Simulation summary

SiGe₃N₄O₂ (space group P1, no. 1) | HSE06 | calculated min. direct gap: 5.040 eV
CaZnCdWO₆ (space group R3, no. 146) | LDA | calculated min. direct gap: 3.030 eV
KVSe₂ (space group P6₃/mmc, no. 194) | GW (G₀W₀@PBEsol) | calculated min. direct gap: 0.855 eV
SnGeSi₃ (space group Imm2, no. 44) | rSCAN | calculated min. direct gap: 0.811 eV
Ca3CdZn2N2As2 (space group Pm) | BLYP (remark: doubtful: the gap is so narrow that the bands may be crossed or inverted) | calculated min. direct gap: 0.111 eV
MgZnSe₂ (space group P3m1, no. 156), uniaxial strain ∥ [0001]: +4.5%, transverse dimensions constant | vdW-DF-C09 | calculated min. direct gap: 1.532 eV
C₂₀H₈Cl₄N₂ (space group P2₁/c, no. 14), under an applied pressure of 3 GPa | LDA | calculated min. direct gap: 0.302 eV
Hf₄TiS₅Se₅ (space group P3m1, no. 156), ε_biax = +2% in the (0001) plane, all other strains zero | r²SCANh | calculated min. direct gap: 0.962 eV
USbAsO6, sheet | MGGAC | calculated min. direct gap: 2.233 eV
K₄CdAsP (space group R3m, no. 160), fixed K₄ZnAsP cell | HSE06@PBE | calculated min. direct gap: 1.580 eV
sulfur (space group P2₁/c, no. 14) | LDA | calculated min. direct gap: 2.175 eV
gallium oxide (space group Pnma, no. 62), uniaxial strain ∥ [100]: +2.25%, transverse dimensions constant | EV93 | calculated min. direct gap: 2.039 eV; vs experiment: unstrained Ga2O3 (β, C2/m): smallest direct gap = 4.9 eV (ARPES)